Computed values

Crystal; Symmetry; Theory; Remark; Energy of mixing from ZnSnP2 and ZnSiP2 in the I-42d structure [meV/atom]
Zn2SnSiP4; C2; M06-SX; doubtful: it includes the strain energy of another functional's geometry; 5.550